Calculated properties

We ran harmonic transition-state theory on RPBE//rev-vdW-DF2 on HCOOH* → HCOO* + H* on Ru(0001) precovered with 5.9 Cl/nm² (1.02 nm² surface supercell) and found that its log₁₀ of the forward rate constant kf (s⁻¹) at 200 °C is 9.2, its log₁₀ of the forward rate constant kf (s⁻¹) at 300 °C is 9.8, its log₁₀ of the forward rate constant kf (s⁻¹) at 400 °C is 10.3 and its log10 of the reverse rate constant in s⁻¹ at 300 °C, per site at unit coverages is 6.0.

We ran harmonic transition-state theory on optB88-vdW//rev-vdW-DF2 on the conversion of C6H6* and O* to OH* and cyclic CCHCHCHCHCH* on rhodium (100) (remark: the same calculation in rev-vdW-DF2 missed its lab check on barriers) and found that its log10(kf/s⁻¹) at 200 °C, per site at unit coverages is -0.9, its log10(kf/s⁻¹) at 300 °C, per site at unit coverages is 1.3, its log10(kf/s⁻¹) at 400 °C, per site at unit coverages is 2.9 and its log10 of the reverse rate constant in s⁻¹ at 300 °C, per site at unit coverages is 9.5.